Relaxed structures from a DFT study of these cases:
- C on O's site with added H near the interface of amorphous Al2O3 on amorphous InGaZn4O7
- C on O's site near the interface of amorphous Al2O3 on amorphous InGaZn4O7

They can include metastable forms and reference structures, such as a clean host or a free molecule. Learned potentials proposed many of the starting structures, and made any amorphous part.

A periodic cell (Al52CGa11In11O154Zn44, charge +2), relaxed in r2SCAN:
273
Lattice="11 0 0 0 11 0 0 0 25.5228" pbc="T T T"
O 2.18 0.312 0.04
Al 3.619 1.348 0.052
Zn 3.584 4.367 0.061
Zn 0.551 1.325 0.187
O 5.519 3.863 0.163
Zn 2.341 6.885 0.243
O 8.565 7.763 0.196
Al 10.677 4.583 0.348
Zn 10.53 7.898 0.441
Zn 5.088 8.64 0.389
Ga 6.646 0.498 0.526
O 6.999 9.728 0.603
In 7.561 5.831 0.662
O 3.196 8.805 0.772
Zn 8.622 2.312 1.406
O 2.988 5.596 1.441
O 6.001 7.207 1.453
O 3.962 1.869 1.713
O 10.422 1.558 1.832
O 6.888 1.354 2.141
O 7.757 3.982 2.052
O 10.835 4.471 2.141
O 0.818 7.615 2.12
In 7.733 8.457 2.147
In 5.716 3.174 2.258
Zn 4.451 6.515 2.383
Zn 1.327 5.725 2.533
O 8.664 6.598 2.584
Zn 2.326 8.872 2.566
Zn 10.65 10.897 2.773
Ga 3.049 0.947 3.032
O 9.514 9.357 3.028
O 1.654 10.676 3.028
Zn 0.325 2.778 3.169
O 4.852 4.839 3.29
Zn 10.457 7.67 3.536
In 8.947 4.804 3.62
O 3.764 7.914 3.609
O 6.947 9.622 3.679
O 2.152 2.4 3.83
O 4.39 10.982 3.846
Zn 6.347 0.635 3.892
Zn 5.208 9.03 4.349
O 5.521 2.479 4.403
O 1.913 5.464 4.424
In 3.399 3.86 4.633
O 10.201 3.38 4.709
Ga 8.643 10.001 4.675
O 10.274 0.186 4.809
Zn 5.795 5.689 4.752
O 0.926 8.444 4.876
O 9.938 6.351 5.038
Zn 2.558 7.287 5.026
Zn 1.093 10.4 5.023
O 7.583 4.973 5.279
O 6.41 7.362 5.409
O 7.639 0.365 5.495
Zn 4.293 0.527 5.706
In 0.352 4.843 5.747
Ga 8.166 6.84 5.894
O 8.922 8.678 5.949
Zn 9.395 1.545 5.957
O 4.635 4.67 6.053
O 2.421 0.2 6.217
In 6.448 3.229 6.172
O 4.99 9.689 6.229
In 10.824 8.028 6.613
O 1.787 3.553 6.652
O 3.176 7.684 6.815
Zn 5.202 7.891 6.911
Zn 1.448 1.636 6.954
Zn 6.572 10.628 6.989
O 5.394 1.382 7.083
O 8.205 2.509 7.157
O 0.544 6.184 7.424
Zn 2.864 9.584 7.385
O 10.674 1.459 7.628
O 8.691 6.793 7.727
O 0.849 9.373 7.796
Zn 4.592 5.055 7.955
O 6.181 4.025 8.195
Zn 2.272 6.825 8.268
O 5.547 6.719 8.366
Zn 4.161 1.274 8.544
Ga 1.895 3.794 8.51
Zn 9.667 2.855 8.59
O 6.743 9.513 8.634
Zn 0.034 10.875 8.696
Zn 6.989 2.373 8.761
Zn 7.239 5.62 8.805
O 2.49 2.09 8.932
Zn 10.17 5.701 8.893
O 3.889 10.267 9.027
O 3.019 5.115 9.074
In 8.588 8.462 9.09
O 0.305 4.008 9.375
O 8.705 4.462 9.372
Zn 5.817 7.949 9.773
O 9.452 10.217 9.751
O 5.609 1.558 9.932
O 2.424 7.688 9.968
Zn 5.62 10.559 10.042
O 8.44 2.051 10.132
O 10.373 7.204 10.148
O 7.527 7.141 10.321
O 1.073 0.073 10.38
In 2.609 9.65 10.621
Ga 8.394 0.369 10.871
Ga 0.982 7.26 11.044
In 2.197 1.724 11.079
Ga 8.336 3.751 11.129
Zn 3.409 5.246 11.096
Zn 0.324 4.376 11.337
Ga 5.368 2.638 11.401
O 6.516 4.102 11.43
O 6.948 10.378 11.407
O 3.644 3.278 11.469
Zn 10.658 10.051 11.494
O 5.06 7.638 11.583
O 3.618 0.147 11.717
Zn 8.873 6.948 11.73
O 9.554 5.011 11.822
C 4.763 6.487 11.944
O 1.57 5.763 12.025
O 1.07 8.822 12.016
O 0.64 2.651 12.122
O 9.56 0.409 12.28
O 9.277 8.652 12.629
O 8.42 2.746 12.875
Zn 6.36 5.413 12.928
Zn 7.601 9.528 13.043
O 5.621 1.674 13.084
Ga 10.117 1.989 13.12
Al 4.163 0.483 13.357
O 8.001 6.257 13.653
Zn 10.887 8.576 13.695
Zn 9.621 5.242 13.787
O 2.949 7.45 13.89
O 3.121 1.665 14.025
Al 1.849 6.035 13.985
Ga 7.097 2.432 14.106
Zn 1.502 2.7 14.129
Zn 4.277 3.235 14.086
O 2.706 4.443 14.201
O 0.117 6.68 14.2
Zn 4.777 6.865 14.257
O 6.262 8.23 14.307
O 0.168 1.217 14.363
O 10.526 3.718 14.392
O 6.17 4.059 14.388
O 4.193 10.003 14.364
O 7.129 10.603 14.602
O 1.185 9.595 14.776
Al 2.814 8.918 14.876
Al 7.625 7.3 15.055
Al 5.731 9.739 15.33
Al 0.329 10.976 15.511
O 7.788 1.872 15.727
O 4.364 5.762 15.912
O 1.711 5.964 15.929
O 9.134 7.773 15.88
O 9.674 10.391 15.926
Al 8.089 0.159 15.953
Al 0.074 6.732 16.042
Al 10.726 3.753 16.125
Al 2.861 4.462 16.107
Al 5.92 4.718 16.117
O 1.474 3.217 16.23
O 4.537 3.259 16.159
O 6.832 6.341 16.28
O 3.188 8.384 16.532
O 5.303 0.149 16.596
O 10.063 5.382 16.596
O 6.465 8.936 16.77
O 0.909 0.486 17.01
O 7.399 4.104 17.016
Al 9.752 8.981 17.002
Al 4.81 1.786 17.131
O 0.348 8.205 17.07
O 9.841 2.806 17.252
Al 3.533 6.525 17.424
Al 1.586 1.957 17.516
Al 7.948 2.45 17.549
Al 8.532 5.339 17.578
O 7.742 0.117 17.727
Al 1.937 8.672 17.811
O 3.259 1.529 17.941
O 3.073 4.776 17.866
Al 6.45 7.484 17.86
Al 6.101 10.284 18.039
O 6.133 2.338 18.209
O 5.051 6.525 18.412
O 7.798 6.601 18.599
O 2.447 7.228 18.624
O 9.447 9.444 18.683
O 2.231 10.045 18.835
O 1.091 2.952 18.885
Al 10.194 3.073 19.119
O 9.189 4.579 19.115
O 5.949 8.826 19.106
O 8.767 1.929 19.158
Al 8.947 0.166 19.28
Al 3.333 0.352 19.271
O 5.093 0.156 19.363
Al 2.506 4.193 19.43
Al 5.737 3.104 19.734
O 3.927 3.131 20.078
O 6.462 4.696 20.062
O 1.153 5.289 20.052
Al 5.202 5.936 20.093
O 0.723 8.414 20.137
Al 9.994 8.507 20.076
Al 8.2 5.617 20.182
O 10.672 0.258 20.261
Al 2.026 6.968 20.333
Al 1.183 10.141 20.426
O 9.349 6.99 20.49
O 3.572 5.605 20.63
Al 5.02 8.657 20.605
O 7.735 10.806 20.565
O 2.434 0.434 20.797
Al 6.097 0.369 20.927
O 10.566 3.028 20.946
O 3.285 8.357 20.986
O 5.874 2.096 21.169
O 5.844 7.168 21.205
Al 0.598 4.366 21.424
Al 10.745 1.429 21.684
O 9.512 9.194 21.655
O 5.275 9.994 21.69
Al 4.207 2.662 21.849
O 8.364 5.551 22.046
O 2.211 3.756 22.067
O 1.818 6.632 22.139
Al 9.016 7.302 22.208
Al 8.395 10.487 22.236
O 0.943 10.071 22.363
O 9.227 1.132 22.524
Al 3.288 5.354 22.517
Al 2.344 0.326 22.591
O 3.945 1.167 22.784
O 4.71 4.108 22.815
Al 2.949 8.091 22.752
O 6.822 0.341 22.984
O 1.06 1.615 22.96
O 10.799 4.811 22.965
O 7.622 7.941 23.026
Al 5.961 7.232 23.104
O 4.191 6.858 23.176
Al 8.963 4.575 23.346
O 10.418 7.5 23.298
O 7.555 3.385 23.404
Al 10.605 9.32 23.388
Al 5.054 10.573 23.411
O 3.243 9.861 23.51
Al 7.894 1.666 23.555
Al 0.793 6.36 23.653
Al 1.638 3.268 23.79
O 8.95 9.958 23.907
Al 6.039 4.22 23.998
O 2.289 5.11 24.11
O 5.751 8.881 24.113
O 6.508 5.889 24.234
O 1.903 7.885 24.213
Al 7.7 8.892 24.575
O 3.006 2.734 24.778
Al 2.107 9.572 25.027
O 5.049 0.415 25.102
O 0.384 3.16 25.116
O 9.073 4.747 25.127
O 0.284 9.559 25.105
O 8.01 1.472 25.282
O 0.356 6.146 25.439

A periodic cell (Al52CGa11In11O154Zn44, charge +3, net moment 1 μB), relaxed in r2SCAN:
273
Lattice="11 0 0 0 11 0 0 0 25.5228" pbc="T T T"
O 2.178 0.323 0.034
Al 3.616 1.356 0.031
Zn 3.575 4.366 0.075
Zn 0.552 1.348 0.161
O 5.527 3.908 0.169
Zn 2.396 6.865 0.207
O 8.58 7.774 0.217
Al 10.678 4.61 0.373
Zn 5.085 8.665 0.378
Ga 6.656 0.515 0.484
Zn 10.549 7.92 0.472
O 7.011 9.748 0.596
In 7.546 5.853 0.688
O 3.194 8.805 0.769
Zn 8.61 2.34 1.399
O 5.981 7.246 1.443
O 2.993 5.598 1.467
O 3.935 1.902 1.688
O 10.414 1.597 1.81
O 6.856 1.374 2.1
O 7.757 3.977 2.118
In 7.73 8.486 2.144
In 5.701 3.202 2.22
O 10.818 4.518 2.176
O 0.803 7.657 2.175
Zn 4.461 6.536 2.396
Zn 1.322 5.778 2.542
O 8.529 6.598 2.631
Zn 2.361 8.893 2.565
Zn 10.663 10.92 2.7
Ga 3.014 0.971 2.997
O 9.519 9.399 3.007
O 1.627 10.679 3.018
Zn 0.292 2.807 3.164
O 4.917 4.893 3.335
Zn 10.512 7.777 3.63
O 3.751 7.912 3.632
In 8.938 4.853 3.662
O 6.945 9.641 3.691
Zn 6.225 0.571 3.755
O 2.112 2.42 3.802
O 4.313 10.938 3.794
O 5.324 2.442 4.281
O 1.935 5.502 4.445
Zn 5.249 8.924 4.407
In 3.392 3.876 4.554
Ga 8.653 10.143 4.609
O 10.265 0.288 4.764
O 10.184 3.429 4.755
Zn 5.792 5.716 4.858
O 9.915 6.405 5.038
O 0.9 8.462 5.006
Zn 1.034 10.42 5
Zn 2.572 7.35 5.091
O 7.625 0.572 5.342
O 7.607 5.002 5.477
O 6.367 7.409 5.462
Zn 4.177 0.446 5.662
In 0.384 4.896 5.76
Ga 8.154 7.072 5.834
Zn 9.41 1.708 5.888
O 8.926 8.819 5.885
In 6.258 3.033 6.032
O 4.66 4.548 6.065
O 2.339 0.175 6.246
O 5.023 9.735 6.184
O 1.752 3.539 6.668
In 10.737 8.027 6.737
Zn 6.624 10.764 6.801
O 3.249 7.703 6.868
O 5.303 1.403 7.016
Zn 1.418 1.624 7.032
O 8.103 2.681 7.052
Zn 5.311 8.162 7.247
Zn 2.776 9.566 7.403
Zn 8.028 4.731 7.459
O 0.582 6.175 7.473
O 10.596 1.418 7.635
O 8.78 6.874 7.653
Zn 4.715 5.296 7.833
O 0.839 9.307 7.898
O 6.272 4.141 8.318
Zn 2.316 6.865 8.31
O 6.741 9.698 8.38
Ga 2.015 3.825 8.492
O 5.673 6.819 8.479
Zn 4.176 1.208 8.563
Zn 7.002 2.361 8.724
Zn 10.9 10.771 8.7
Zn 9.943 2.782 8.803
O 2.513 2.08 8.904
O 3.148 5.136 9.04
Zn 10.301 5.747 9.004
O 3.864 10.261 8.995
In 8.095 8.356 9.137
O 8.856 4.442 9.244
O 0.467 3.984 9.471
Zn 6.689 5.623 9.644
O 9.35 10.026 9.731
O 5.672 1.502 9.882
Zn 5.647 10.347 9.899
O 2.509 7.673 10.027
O 8.496 2.024 10.075
O 1.012 0.056 10.338
O 10.518 7.104 10.326
O 7.578 7.01 10.59
In 2.595 9.672 10.595
Ga 8.385 0.297 10.787
In 2.159 1.714 11.025
Ga 8.415 3.673 11.115
Zn 3.422 5.193 11.05
Ga 1.123 7.25 11.15
Ga 5.395 2.585 11.339
O 6.576 4.112 11.284
O 6.938 10.306 11.321
O 3.689 3.268 11.434
Zn 0.424 4.389 11.427
Zn 10.609 9.933 11.446
O 3.56 0.193 11.704
O 4.903 7.67 11.654
O 9.602 4.913 11.815
Zn 9.073 6.951 11.773
C 4.871 6.52 11.871
O 0.661 2.621 12.144
O 1.721 5.735 12.09
O 1.129 8.847 12.061
O 9.559 0.387 12.19
O 9.329 8.665 12.698
O 8.413 2.705 12.847
Zn 6.506 5.43 12.852
O 5.631 1.684 13.04
Zn 7.619 9.54 12.992
Ga 10.116 1.925 13.087
Al 4.153 0.496 13.331
O 8.065 6.245 13.677
Zn 10.943 8.588 13.738
Zn 9.669 5.217 13.801
O 3.027 7.448 13.944
Al 1.929 6.032 14.047
O 3.147 1.664 14.067
Ga 7.09 2.434 14.094
Zn 1.502 2.656 14.147
Zn 4.285 3.238 14.069
O 2.719 4.416 14.242
O 0.182 6.664 14.213
O 6.165 4.101 14.318
O 6.295 8.233 14.282
O 4.228 10.018 14.342
O 0.145 1.184 14.359
O 10.538 3.684 14.401
Zn 4.813 7.013 14.597
O 7.162 10.616 14.568
O 1.221 9.613 14.805
Al 2.844 8.952 14.881
Al 7.664 7.305 15.059
Al 5.765 9.781 15.319
Al 0.331 10.971 15.535
O 7.787 1.884 15.709
Al 8.111 0.168 15.939
O 9.162 7.734 15.908
O 9.68 10.367 15.921
O 4.349 5.709 15.958
O 1.765 5.969 15.978
O 4.591 3.245 16.143
Al 10.739 3.722 16.133
Al 2.876 4.418 16.137
Al 5.942 4.702 16.105
Al 0.118 6.722 16.065
O 1.482 3.192 16.248
O 6.729 6.38 16.208
O 3.236 8.408 16.53
O 5.335 0.155 16.587
O 10.122 5.362 16.613
O 6.51 8.951 16.748
O 0.892 0.492 17.035
O 7.443 4.13 16.985
Al 9.767 8.968 17.013
Al 4.832 1.784 17.135
O 0.377 8.212 17.068
O 9.836 2.806 17.27
Al 1.598 1.946 17.549
Al 3.518 6.467 17.469
Al 7.956 2.447 17.553
Al 8.616 5.297 17.615
O 7.763 0.152 17.716
Al 6.45 7.477 17.838
Al 1.973 8.68 17.803
O 3.278 1.525 17.941
O 3.083 4.726 17.901
Al 6.131 10.288 18.034
O 6.151 2.367 18.204
O 5.054 6.52 18.42
O 7.811 6.578 18.54
O 2.443 7.224 18.625
O 9.455 9.455 18.681
O 2.255 10.046 18.838
O 1.097 2.938 18.913
O 5.954 8.823 19.082
O 8.766 1.94 19.179
Al 10.206 3.062 19.152
O 9.215 4.579 19.157
Al 8.966 0.179 19.287
Al 3.358 0.354 19.281
O 5.123 0.171 19.353
Al 2.512 4.181 19.48
Al 5.754 3.11 19.742
O 3.944 3.118 20.102
O 6.473 4.706 20.067
O 1.147 5.296 20.059
Al 5.204 5.938 20.102
O 0.725 8.42 20.144
Al 9.997 8.527 20.082
Al 8.192 5.627 20.189
O 10.685 0.27 20.261
Al 2.018 6.975 20.338
Al 1.195 10.148 20.428
O 9.307 7.026 20.476
O 3.573 5.597 20.631
Al 5.028 8.66 20.593
O 7.751 10.799 20.563
O 2.447 0.437 20.8
Al 6.119 0.372 20.927
O 10.573 3.035 20.972
O 3.293 8.356 20.979
O 5.909 2.101 21.174
O 5.854 7.175 21.201
Al 0.585 4.39 21.441
Al 10.758 1.432 21.697
O 9.529 9.207 21.665
O 5.282 9.998 21.677
Al 4.251 2.658 21.863
O 2.198 3.787 22.075
O 8.382 5.566 22.052
O 1.82 6.64 22.143
Al 9.019 7.318 22.208
Al 8.403 10.491 22.244
O 0.948 10.088 22.368
O 9.234 1.137 22.522
Al 3.289 5.362 22.521
Al 2.352 0.335 22.595
Al 2.955 8.1 22.747
O 3.961 1.167 22.783
O 4.719 4.117 22.818
O 6.829 0.349 22.979
O 1.069 1.627 22.977
O 10.799 4.829 22.991
O 7.629 7.96 23.028
Al 5.968 7.25 23.105
O 4.199 6.868 23.174
O 10.419 7.51 23.301
O 7.559 3.408 23.408
Al 8.963 4.602 23.371
Al 10.611 9.33 23.394
Al 5.059 10.574 23.401
Al 7.899 1.687 23.538
O 3.248 9.867 23.506
Al 0.793 6.379 23.665
Al 1.639 3.29 23.792
O 8.96 9.97 23.916
Al 6.048 4.248 23.998
O 2.302 5.135 24.126
O 5.756 8.896 24.108
O 6.524 5.913 24.236
O 1.908 7.896 24.211
Al 7.715 8.898 24.582
O 3.022 2.748 24.754
Al 2.108 9.579 25.026
O 5.047 0.421 25.093
O 0.404 3.196 25.137
O 0.288 9.568 25.113
O 9.068 4.761 25.16
O 8.021 1.499 25.266
O 0.371 6.17 25.465

A periodic cell (Al52CGa11In11O154Zn44, charge +3, net moment 1 μB), relaxed in r2SCAN:
273
Lattice="11 0 0 0 11 0 0 0 25.5228" pbc="T T T"
O 2.191 0.291 0.055
Al 3.621 1.334 0.065
Zn 3.601 4.325 0.076
Zn 0.557 1.303 0.173
O 5.532 3.836 0.164
Zn 2.42 6.818 0.153
O 8.583 7.758 0.2
Al 10.686 4.572 0.344
Zn 10.555 7.887 0.445
Zn 5.108 8.634 0.392
Ga 6.658 0.487 0.523
O 7.01 9.718 0.608
In 7.58 5.83 0.663
O 3.211 8.767 0.751
Zn 8.64 2.306 1.394
O 3.011 5.582 1.436
O 6.023 7.2 1.454
O 3.941 1.887 1.729
O 10.44 1.551 1.835
O 6.894 1.344 2.142
O 7.782 3.966 2.06
O 10.854 4.459 2.141
O 0.809 7.614 2.134
In 7.751 8.451 2.151
In 5.741 3.163 2.251
Zn 4.472 6.506 2.369
Zn 1.341 5.735 2.501
Zn 2.342 8.839 2.531
O 8.676 6.589 2.589
Zn 10.658 10.888 2.766
Ga 3.059 0.928 3.041
O 1.672 10.652 2.999
O 9.527 9.354 3.054
Zn 0.347 2.775 3.16
O 4.897 4.835 3.282
Zn 10.463 7.656 3.546
In 8.979 4.793 3.62
O 3.787 7.906 3.596
O 6.965 9.602 3.697
O 4.415 10.966 3.834
Zn 6.372 0.611 3.883
O 2.151 2.348 3.924
Zn 5.208 9.037 4.349
O 5.496 2.459 4.423
O 1.95 5.441 4.399
In 3.454 3.853 4.607
O 10.261 3.379 4.732
Zn 5.84 5.705 4.738
Ga 8.66 9.987 4.693
O 10.32 0.184 4.823
O 0.96 8.414 4.886
O 9.95 6.343 5.034
Zn 2.598 7.256 5.008
Zn 1.146 10.348 4.96
O 7.611 4.955 5.273
O 6.463 7.359 5.438
O 7.651 0.352 5.505
Zn 4.339 0.571 5.686
In 0.396 4.876 5.742
Zn 9.39 1.524 5.945
Ga 8.219 6.835 5.905
O 4.667 4.69 6.04
O 8.976 8.688 5.987
O 2.448 0.213 6.149
In 6.468 3.247 6.162
O 4.987 9.688 6.236
Zn 1.336 1.695 6.472
In 10.889 8.094 6.647
O 1.835 3.548 6.659
O 3.223 7.651 6.791
Zn 5.241 7.875 6.917
Zn 6.565 10.631 7.02
O 5.405 1.392 7.111
O 8.233 2.504 7.141
Zn 2.955 9.59 7.309
O 0.575 6.222 7.403
O 10.781 1.504 7.58
O 8.71 6.798 7.742
Zn 4.635 5.067 7.939
O 0.965 9.387 7.853
O 6.228 4.044 8.186
Zn 2.313 6.803 8.24
O 5.556 6.738 8.421
Zn 9.717 2.886 8.52
Ga 1.92 3.647 8.518
Zn 4.159 1.241 8.561
Zn 7.011 2.365 8.725
O 6.79 9.557 8.671
Zn 0.205 10.967 8.688
Zn 7.269 5.641 8.818
Zn 10.215 5.727 8.853
O 3.03 5.059 9.023
O 3.93 10.237 8.971
In 8.633 8.499 9.06
O 2.66 2.154 9.255
O 8.767 4.489 9.338
O 0.341 4.025 9.35
O 9.576 10.239 9.689
Zn 5.909 8.019 9.773
O 5.667 1.585 9.941
O 2.5 7.591 9.977
O 8.537 2.07 10.066
O 10.417 7.208 10.139
Zn 5.561 10.603 10.213
O 7.582 7.185 10.332
O 1.162 0.098 10.457
In 2.65 9.609 10.533
Ga 8.47 0.377 10.736
Zn 3.115 5.066 10.963
Ga 1.016 7.267 11.028
Ga 8.424 3.746 11.066
In 2.293 1.689 11.323
O 6.619 4.117 11.335
Zn 0.29 4.365 11.3
Ga 5.479 2.679 11.378
O 7.066 10.403 11.381
Zn 10.73 10.065 11.48
O 4.876 7.635 11.557
O 3.921 10.949 11.598
O 3.824 3.44 11.674
Zn 8.935 7.002 11.72
O 9.562 5.04 11.838
O 1.601 5.753 12.019
O 1.157 8.821 11.99
O 0.591 2.662 12.111
O 9.521 0.376 12.278
C 5.22 6.799 12.351
O 9.422 8.678 12.605
O 8.405 2.743 12.841
Zn 6.624 5.417 12.792
Zn 8 9.884 13.03
O 5.614 1.71 13.113
Ga 10.09 1.988 13.116
Al 4.239 0.421 13.265
O 2.959 1.598 13.481
O 8.068 6.338 13.682
Zn 0.003 8.55 13.686
Zn 9.649 5.264 13.812
Zn 4.208 3.252 13.872
O 2.865 7.479 13.947
Ga 7.093 2.505 14.109
Al 1.844 6.026 14.051
Zn 1.444 2.693 14.159
O 2.652 4.41 14.213
O 0.134 6.656 14.234
O 6.171 4.154 14.306
O 0.134 1.202 14.357
O 10.486 3.697 14.412
Zn 4.653 6.905 14.423
O 6.136 8.143 14.419
O 4.179 10.052 14.393
O 7.145 10.529 14.6
O 1.183 9.631 14.785
Al 2.801 8.964 14.909
Al 7.609 7.337 15.097
Al 5.73 9.7 15.344
Al 0.289 10.976 15.525
O 7.753 1.857 15.693
O 4.367 5.689 15.928
O 9.142 7.756 15.909
O 9.645 10.383 15.928
Al 8.059 0.15 15.963
O 4.469 3.138 15.983
O 1.733 5.934 15.983
Al 10.692 3.721 16.147
Al 2.876 4.375 16.109
Al 5.957 4.715 16.063
Al 0.079 6.71 16.087
O 1.454 3.165 16.222
O 6.862 6.316 16.308
O 3.209 8.392 16.539
O 5.319 0.119 16.594
O 10.055 5.357 16.607
O 6.557 8.946 16.79
O 0.893 0.462 17.018
O 7.401 4.067 16.973
Al 9.753 8.976 17.012
Al 4.791 1.763 17.089
O 0.359 8.206 17.073
O 9.821 2.748 17.261
Al 3.51 6.453 17.444
Al 1.565 1.927 17.541
Al 7.927 2.41 17.562
Al 8.488 5.344 17.562
O 7.74 0.184 17.736
Al 1.953 8.657 17.826
O 3.251 1.511 17.926
O 3.107 4.689 17.871
Al 6.443 7.49 17.886
Al 6.117 10.293 18.059
O 6.085 2.362 18.168
O 5.038 6.517 18.408
O 7.778 6.595 18.62
O 2.43 7.186 18.615
O 9.433 9.45 18.684
O 2.255 10.035 18.839
O 1.072 2.938 18.889
Al 10.17 3.07 19.135
O 9.169 4.573 19.093
O 5.918 8.826 19.099
O 8.735 1.942 19.199
Al 8.956 0.178 19.304
Al 3.348 0.352 19.279
O 5.11 0.172 19.368
Al 2.504 4.161 19.452
Al 5.72 3.089 19.724
O 1.149 5.271 20.046
O 3.913 3.091 20.094
O 6.45 4.678 20.051
Al 5.2 5.923 20.091
O 0.722 8.41 20.114
Al 9.991 8.5 20.07
Al 8.197 5.605 20.181
O 10.675 0.263 20.257
Al 2.015 6.948 20.331
Al 1.188 10.134 20.424
O 9.361 6.976 20.487
O 3.569 5.579 20.624
Al 5.008 8.645 20.609
O 7.734 10.787 20.566
O 2.436 0.429 20.797
Al 6.104 0.362 20.947
O 10.558 3.032 20.957
O 3.274 8.338 20.977
O 5.889 2.092 21.166
O 5.838 7.159 21.201
Al 0.59 4.371 21.432
O 9.516 9.185 21.65
Al 10.748 1.429 21.687
O 5.268 9.982 21.69
Al 4.232 2.641 21.859
O 8.359 5.543 22.042
O 2.196 3.759 22.077
O 1.81 6.613 22.136
Al 9.017 7.294 22.202
Al 8.399 10.473 22.237
O 0.948 10.056 22.355
O 9.229 1.12 22.521
Al 3.288 5.34 22.518
Al 2.349 0.313 22.59
Al 2.941 8.083 22.743
O 3.956 1.148 22.785
O 4.711 4.095 22.82
O 6.82 0.334 22.977
O 1.065 1.601 22.963
O 10.791 4.815 22.972
O 7.624 7.931 23.024
Al 5.961 7.224 23.105
O 4.187 6.853 23.174
Al 8.959 4.57 23.346
O 10.412 7.495 23.3
O 7.558 3.376 23.405
Al 10.61 9.313 23.388
Al 5.054 10.558 23.416
O 3.243 9.849 23.509
Al 7.898 1.658 23.551
Al 0.779 6.354 23.65
Al 1.644 3.252 23.792
O 8.954 9.95 23.905
Al 6.045 4.211 24
O 2.305 5.106 24.122
O 5.758 8.875 24.114
O 6.507 5.882 24.239
O 1.892 7.878 24.199
Al 7.71 8.878 24.575
O 3.012 2.712 24.775
Al 2.113 9.555 25.027
O 5.053 0.404 25.115
O 0.39 3.145 25.115
O 9.078 4.736 25.129
O 0.29 9.558 25.103
O 8.019 1.461 25.279
O 0.371 6.134 25.443
